DFT results

In1 Zn1 Zr2, (100)-oriented film, about 11 Å thick ({110} on the underlying tetragonal axes); vdW-DF-cx; work function φ: 3.49 eV
Ga10 Pd1 Sr2 [No. 139], (101) surface, 4.3 Å film; HSE06; work function φ: 3.80 eV